First-principles data

## reaction Ir(hfac)(CO)2(g) + 1/2 Si2H6(g) → Ir(s) + SiH3OC(CF3)(CHC(CF3)(O))(g) + 2 CO(g), hfac: hexafluoroacetylacetonate
rev-vdW-DF2 results
remark: this method missed its lab check, putting depositions too far uphill
electronic reaction energy: 0.80 eV
reaction free energy with each gas at 1 bar (200 °C): -0.40 eV
reaction free energy with each gas at 1 bar (300 °C): -0.64 eV
reaction free energy with each gas at 1 bar (400 °C): -0.87 eV

## hydroxylated monoclinic HfO2(-111) with terminal and bridging OH densities of 2.3 and 2.3 nm⁻² respectively, band of the antisymmetric Hf-O stretch of OH bonded to two Hf (mixed with the Hf-F stretch of F bonded to Hf and W; one mode per cell) at the reacting site after the step O-H* + WF6 → O-WF5* + HF, lateral cell size 1.3 nm²
rev-vdW-DF2 results
remark: not checked against measurements; other bonds also changed, which the equation doesn't show; the product may have lower forms; less sure, as it couples to atoms that were held
infrared intensity (per cell, field normal to the surface): 5.1 km/mol

## NH2 on the (101) surface of α-cristobalite SiO2 carrying 4.9 Si–H groups per nm², intact molecule, surface coverage 0.61 nm^-2
r²SCAN+rVV10 results
remark: at best metastable, as a reacted form is lower in r2SCAN+rVV10
net Bader charge on the adsorbate: 0.00 e
vacuum level shift on adsorption: 0.12 eV
magnitude of the adsorbate's Hirshfeld spin moment: 0.97 μB

## splitting of surface-bound Al(N(CH3)3) into Al and N(CH3)3 adsorbates on a Ni2Al3(10-11) slab terminated by a layer of aluminum
rev-vdW-DF2 results
remark: this method missed its lab check
activation barrier from the adsorbed reactant: 0.68 eV

## ZrN (space group Fm-3m, no. 225), In_i migration
PBEsol on r²SCAN geometries results
remark: not checked against measurements
migration barrier (in all three dimensions): 2.74 eV
solution energy at the highest saddle (against bulk In): 14.97 eV
energy of the true interstitial above the lowest form, where it takes a host atom's site: 2.04 eV
migration barrier as a true interstitial, never resting on a host atom's site: 0.70 eV

## reaction dmap* → CH3N(CH3)CH2C(CH3)O* + H* on Al/Ni-terminated NiAl(110) precovered with 6.4 O per nm², 0.94 nm² cell, dmap: 1-dimethylamino-2-propoxide
rev-vdW-DF2 results
remark: this method missed its lab check on clean surfaces' barriers; the barrier may be too high, as the path starts above the reactants' lowest state; the surface itself rearranges; the search may have missed a lower arrangement of the layer
activation barrier from the adsorbed reactant: 1.47 eV
energy of the transition state less that on the clean surface, both relative to the gas: -0.40 eV

## 4H-SiC, complex formed by Si-site Mg and Si-site vanadium, charge-state-specific ground-state geometry
HSE06 results
remark: not checked against measurements
lowest principal value of the elastic dipole (positive if it expands the crystal) (charge -1, Fermi level at the valence band top): 12.5 eV
middle principal value of the elastic dipole (positive if it expands the crystal) (charge -1, Fermi level at the valence band top): 14.3 eV
highest principal value of the elastic dipole (positive if it expands the crystal) (charge -1, Fermi level at the valence band top): 14.7 eV

## a-InGaZnO (In:Ga:Zn = 2:1:2), In atom (bonded to 5 O at 2.08 to 2.57 Å), non-defective cell, melt-quench realization 6
r²SCAN with semicore states results
remark: such values missed their lab check, which had only other elements; a learned potential made the glass; the sign means little, as η is near 1
quadrupole coupling C_Q of ¹¹⁵In: 267 MHz

## a-InGaZnO (In:Ga:Zn = 1:3:2), In atom (bonded to 6 O at 2.07 to 2.32 Å), non-defective cell, melt-quench realization 8
r²SCAN with semicore states results
remark: such values missed their lab check, which had only other elements; a learned potential made the glass
quadrupole coupling C_Q of ¹¹⁵In: -213 MHz

## Mg/Zr co-substituted AlN in the layered hexagonal phase, kept flat, with cation-site fractions of 8.33% and 8.33%, respectively, pinned to the wurtzite polymorph's (0001) surface mesh, biaxial in-plane strain of 0%, cation disorder from a single Al40Mg4Zr4N48 SQS
HSE06 on r²SCAN+rVV10 geometries results
remark: this method missed its lab check
theoretical band gap (counting any defect levels): 2.73 eV

## H-Ge(111) surface with each top Ge atom singly terminated, etch step (*Ge)Si(OH)3 + H2O(g) → *GeH + Si(OH)4(g) (H2O breaking the last Si-Ge back bond), periodic slab with a lateral area of 1.25 nm²
RPBE//r²SCAN+rVV10 results
remark: not checked against measurements
adsorption energy before reaction (negative if bound): -0.19 eV
reaction energy (from the separated reactants to the separated products): -0.90 eV
reaction energy (from the separated reactants to the adsorbed products, before desorption): -0.73 eV
desorption energy of the gaseous product: -0.16 eV

## the gas-phase dissociative electron attachment e⁻ + AlMe2(iPr-amd) → AlMe2 + iPr-amd⁻, iPr-amd: N,N'-diisopropylacetamidinato
ωB97M-V//ωB97X-D3(BJ) results
remark: not checked against measurements
thermochemical threshold energy at 0 K: 3.43 eV

## In2O3 in the amorphous phase, O atom (bonded to 4 In; 3.02 Å from the defect) at interstitial H (charge +1; as a hydroxyl; nearest metals In at 2.4 Å, In at 2.6 Å, In at 2.7 Å, In at 2.9 Å and In at 3.0 Å)
r2SCAN results
remark: not checked against measurements; a learned potential made the glass; without the cell's charged background, about 0.2 eV higher per unit of positive charge; with the core hole its sign may differ
initial-state O 1s binding-energy shift (relative to its element's mean in the defect-free film): 0.00 eV
initial-state O 1s binding-energy shift (relative to the same atom without the defect): 0.02 eV

## AlTi2C (space group P6_3/mmc, no. 194), (10-10) face, MAX-phase structure, 15.9 Å slab, relaxed in the 1×1 cell, a corrugated cut whose sides interlock by 0.88 Å, with Al outermost on both sides, for the C atom 1.28 Å below the outermost atom
r2SCAN results
remark: r2SCAN probably overstates the clean faces' magnetism
outward displacement from the bulk site: 0.07 Å
lateral displacement from the bulk site: 0.06 Å
Bader charge: -1.93 e
shortest C-Ti distance: 2.063 Å

## reaction SiH3Cl* → SiH3* + Cl* on Si-terminated IrSi(011) (axes b < a < c) precovered with 2.5 CH2CHCH2 per nm², simulation cell of 1.57 nm² in the surface plane
harmonic transition-state theory on rev-vdW-DF2 results
remark: this method missed its lab check on clean surfaces' barriers; the saddle has no imaginary mode on a rigid slab; the layer rearranges into a higher form than its reference, and a lower one may exist; the saddle is mainly another motion than the bond's breaking; further bonds break past the saddle
log10 of the forward rate constant in s⁻¹ (200 °C): 5.4
log10 of the forward rate constant in s⁻¹ (300 °C): 6.5
log10 of the forward rate constant in s⁻¹ (400 °C): 7.3
log10 of the backward rate constant in s⁻¹ (300 °C, per site at unit coverages): -5.2
log10 of the reaction probability per collision from the gas (300 °C, if the layer doesn't block it): -6.3

## a-InGaZnO4 surface at a coverage of 6.9 OH/nm², band of the Si-H stretch of SiH3 bonded to O (the highest in wavenumber of 3 such; one mode per cell) at the reacting site after the step O-H* + SiH3(NiPr2) → O-SiH3* + HNiPr2, lateral cell size 1.2 nm²
r²SCAN+rVV10 results
remark: one small patch, and a learned potential made the glass; the product may have lower forms
mean length of the stretching bonds: 1.480 Å
Cartesian force constant between the bond's two atoms (along the bond): 16.8 eV/Å²